{"formula": "ordered AlSb0.75As0.25", "sg": "P-43m, #215", "case": "substitutional lanthanum impurity at the aluminum site, alloy with an ordered atomic arrangement", "xc": "HSE06 hybrid DFT", "nearest-neighbour distance dNN of La (neighbour: As), charge 0 [angstrom]": 2.83, "Δr(La) from the lattice site, q = 0 [angstrom]": 1.11}